Simulation summary

compound & symmetry & case & theory & result \\
\hline
Zn$_{2}$GaAl & C2/m, no. 12 & at a pressure of 16 GPa & r2SCAN & a-axis lattice constant 8.856 Å; unit cell dimension b 2.684 Å; lattice parameter c 4.603 Å; density ρ 7.006 g/cm³; mean distance to the closest neighbouring atom 2.648 Å; shortest Al–neighbor distance in the first coordination shell 2.658 Å \\
YInSe$_{3}$ & P3m1, no. 156 & - & r²SCAN+D3(BJ) & a-axis lattice constant 4.145 Å; lattice parameter c 9.665 Å; density ρ 5.089 g/cm³; mean distance to the closest neighbouring atom 2.651 Å \\
TiV2Ir & F-43m & - & r2SCAN & a-axis lattice constant 6.058 Å; density ρ 10.22 g/cm³; mean distance to the closest neighbouring atom 2.623 Å \\
ZnHgSe$_{2}$ & Cm, no. 8 & uniaxial strain ∥ [001]: +1% & r2SCAN & a-axis lattice constant 15.47 Å; unit cell dimension b 4.140 Å; lattice parameter c 7.342 Å; density ρ 6.760 g/cm³; mean distance to the closest neighbouring atom 2.516 Å; shortest Se–neighbor distance in the first coordination shell 2.447 Å \\